Simulation summary

At the r²SCAN level, MgMnPd14 (P4/mmm) shows a mean Bader charge (Mg) of 1.62 e, a mean Bader charge (Mn) of 0.98 e and a mean Bader charge (Pd) of -0.19 e.

According to r²SCAN, TlPF6 (R-3m) has a field gradient Vzz (Tl) of 3.32 ×10²¹ V/m², a field gradient's asymmetry (Tl) of 0.00, a field gradient Vzz (P) of -0.056 ×10²¹ V/m², a field gradient's asymmetry (P) of 0.00, a field gradient Vzz (F) of 18.7 ×10²¹ V/m² and a field gradient's asymmetry (F) of 0.07.

According to r²SCAN, Ag2 Bi1 Ga1 S4 (Pmn21) has a volume of 24 Å³/atom.

According to r²SCAN+rVV10, C12H8CdI2N4O (P21) has a mean Bader charge (Cd) of 1.05 e, a mean Bader charge (C) of 0.38 e, a mean Bader charge (O) of -1.14 e, a mean Bader charge (N) of -1.04 e, a mean Bader charge (H) of 0.11 e and a mean Bader charge (I) of -0.57 e.

According to r²SCAN, GdIrH3 (Cmcm) has an energy of formation of -0.7 eV/atom.

At the r²SCAN level, Li8Nd7Ge10 (Cmmm) shows a nearest neighbours (Ge–Ge) of 2.49 Å, a nearest neighbours (Li–Ge) of 2.59 Å, a nearest neighbours (Li–Li) of 2.59 Å, a nearest neighbours (Nd–Ge) of 3.11 Å and a nearest neighbours (Li–Nd) of 3.13 Å.

At the r²SCAN+rVV10 level, Ag2 Se1 Te2 (C2/m) (remark: metallic, and in good metals electrons carry most of the heat) shows a bulk over shear modulus of 8.86, a longitudinal sound speed of 3.13 km/s, a transverse sound speed of 0.98 km/s, a mean sound speed of 1.12 km/s, a Debye temperature of 113 K and a minimum lattice thermal conductivity of 0.32 W/(m K).

According to r²SCAN+rVV10, Cu1 Fr1 Pu1 S3 (Cmcm) has a mean electron mass of 7.50 m_e.

At the r²SCAN+rVV10 level, C10H8Cl2HgN2S2 (C2/c) shows an elastic constant (C46) of 0.7 GPa.

According to r²SCAN, Co3 Ga1 Mg2 (P63/mmc) has an elastic constant (C11) of 228 GPa, an elastic constant (C12) of 82.4 GPa, an elastic constant (C13) of 49.0 GPa, an elastic constant (C33) of 238 GPa and an elastic constant (C44) of 45.8 GPa.

According to r²SCAN, Al2 Co2 Y1 (I4/mmm) has a nearest neighbours (Co–Al) of 2.34 Å and a nearest neighbours (Y–Co) of 3.04 Å.

According to r²SCAN+rVV10, CeAg3Br7 (Cm) has an electrons per atom (filled shells, Ag 4d) of 9.9, a band centre from the valence band top (filled shells, Ag 4d) of -2.60 eV, an electrons per atom (filled shells, Ce 5d) of 2.0, an electrons per atom (filled shells, Ce 4f) of 1.0, a band centre from the valence band top (filled shells, Ce 4f) of -1.42 eV and an electrons per atom (filled shells, Br 4p) of 5.4.